Simulation summary

crystal & case & method & remark & Gibbs energy change at 25 °C on going from the structure at the foot of the ωB97M-V barrier to the one at its top [kJ/mol] \\
\hline
Si-N bond scission by aqueous H$_{2}$SO$_{4}$ in Si(OH)$_{3}$-NH$_{2}$ (a model cluster for Si3N4) & associative mechanism, 3 additional explicit waters, preformed etchant complex at 1 mol/L & B3LYP-D4/C-PCM & this method missed its lab check; ωB97M-V's Si-N barriers are far below those from measured etch rates & 19.0 \\
the aqueous cleavage of the Si-Si bond of SiF2-Si on an edge of a ten-atom cage cut from silicon and capped with H, as on a (100) face (a cluster model of silicon) by water & 3 further explicit waters, in pure water, associative path & B3LYP-D4/C-PCM & this method missed its lab check & 78.3 \\
the aqueous cleavage of the Ge-O bond of GeH3-OH by HCl & 3 further explicit waters, etchant at 1 mol/L, its parts already together, associative path & B3LYP-D4/C-PCM & this method missed its lab check & 24.9 \\
H$_{3}$O⁺-mediated acid hydrolysis of SiCl$_{3}$-Cl at the silicon–chlorine bond in aqueous media & associative attack at 1 molar etchant, with 3 more water molecules included explicitly & B3LYP-D4/C-PCM & this method missed its lab check; probably too high, as the hydronium must stay beside the bond & 88.0 \\
Si–O bond cleavage in Si(OSiH$_{3}$)(OH)$_{2}$-OSiH$_{3}$ (a cluster model of SiO$_{2}$) by H$_{3}$PO$_{4}$ together with H$_{3}$O⁺ in aqueous solution & associative mechanism, 3 additional explicit waters, preformed etchant complex at 1 mol/L & B3LYP-D4/C-PCM & this method missed its lab check & 60.3 \\
the aqueous cleavage of the Si-O bond of Si(OSiH3)(CH3)2-OSiH3 (a cluster model of a low-k organosilicate) by HF & 3 further explicit waters, etchant at 1 mol/L, associative path & B3LYP-D4/C-PCM & this method missed its lab check & 100.9 \\
aqueous-phase attack of the NH$_{2}$O⁻ ion that cleaves the Si–N bond of Si(OH)$_{3}$-N(SiH$_{3}$)$_{2}$ (a cluster representing silicon nitride) & associative attack at 1 molar etchant, with 3 more water molecules included explicitly & B3LYP-D4/C-PCM & this method missed its lab check; ωB97M-V's Si-N barriers are far below those from measured etch rates & 96.6 \\
OH⁻-mediated Ti–O bond cleavage in the Ti(OH)$_{3}$-OSi(OH)$_{3}$ cluster model of titanium silicate in aqueous solution & 3 more waters included explicitly, 1 mol dm⁻³ etchant, proceeds by hydrolysis & B3LYP-D4/C-PCM & this method missed its lab check; the vibrations don't confirm a saddle; the metal has fewer neighbors than in many solids, so may react far more easily than its film; the metal may hold too few waters; ωB97M-V's barriers on metals are below measured ones; forms with a further bridge, which can be much lower, were left out & 46.0 \\